Q: What does MACE-MPA-0 (machine-learned potential) give for Mg4Ni3(001) surface (C2/m, no. 12) (thickness t = 5.3 Å)?
A: The specific surface energy is 1.15 J m⁻².

Q: What does rev-vdW-DF2 give for Br substituting for S (next to 3 Sn) in Sn2PtS4Se2 (P-3m1) (1 in 16)?
A: The calculated ε(lowest unoccupied) − ε(highest occupied) is 0.000 eV.

Task: estimate the optB88-vdW result for a Zr substitutional on Y in Al2LaO6Y (R32, no. 155) (1 out of 4).
Answer: total magnetic moment per cell 0.997 Bohr magnetons and highest spin moment of any atom 0.628 Bohr magnetons

Task: estimate the CHGNet 0.3.0+D3(BJ) (machine-learned potential) result for a sheet of Mg2H2O3 (P-3m1) (3 layers).
Answer: cleaving energy 0.34 J m⁻²

Task: estimate the HSE result for a slab model of the (010) surface of vanadia (approximately 12 Å thick, with Se on the outermost O sites).
Answer: calculated bandgap 1.57 eV

Task: estimate the GGA-PBEsol result for a neutral Sb-on-Te antisite (site 1 of 5) in ordered BiSbS0.5Te2.5 (P1, no. 1) (cell size N_atoms = 30).
Answer: average outward movement of the atoms coordinating the defect site -0.093 Å and largest displacement of a host atom 0.146 Å

Q: What does r²SCAN give for Al3P2As (P3m1)?
A: The unit cell dimension a is 3.920 Å and the lattice constant c is 9.603 Å.

Q: What does GGA-PBEsol give for Mg5O6Zn(100) surface (C2/m, no. 12) (thickness t = 6.3 Å)?
A: The EA is 2.05 eV.

Task: estimate the SCAN result for CdMgS2 (P3m1) (remark: doubtful: it includes the strain energy of another functional's geometry).
Answer: enthalpy of formation -1.22 eV per atom

Q: What does GGA-PBEsol give for CGeSi2(11-20) surface (R3m, no. 160) (thickness t = 8.4 Å) (remark: doubtful: the cells may differ in a second way, such as a distortion that only some of them made, so their differences needn't come from the stated change)?
A: The DOS at the Fermi level is 0.333 states/eV per atom.

Q: What does GGA-PBEsol give for a slab model of the (100) surface of As2CaPd2 (with a thickness of about 9 Å, orientation given in the ordered crystal's own axes)?
A: The unit cell dimension a is 4.288 Å, the lattice constant b is 10.13 Å, the average nearest-neighbour interatomic distance is 2.567 Å and the out-of-plane distance between the outermost atoms is 6.912 Å.

Q: What does SCAN give for ordered Si0.5Ge0.5(100) surface (Ama2, no. 40) (film thickness: 9.8 Å, termination: H)?
A: The ionization potential (IP) is 4.67 eV.

Task: estimate the GGA-PBEsol result for a Sb substitutional on Si in Fe2Si2Y (I4/mmm, no. 139) (1 out of 10).
Answer: substitution energy E_sub 1.29 eV

Task: estimate the SevenNet-0 (machine-learned potential) result for rock salt potassium chloride.
Answer: enthalpy of formation -2.04 eV per atom
Experimentally, it has a formation enthalpy of -104.9 kcal/mol (298 K).

Task: estimate the LDA result for the (11-20) surface of TaNbC2 (R-3m) (4.7 Å film).
Answer: vacuum work function 4.39 eV

Q: What does GGA-PBE give for CoFe(11-20) surface (P-6m2, no. 187) (thickness t = 6.1 Å) (remark: doubtful)?
A: The density of states within about 0.2 eV of the Fermi energy is 2.571 states/eV per atom.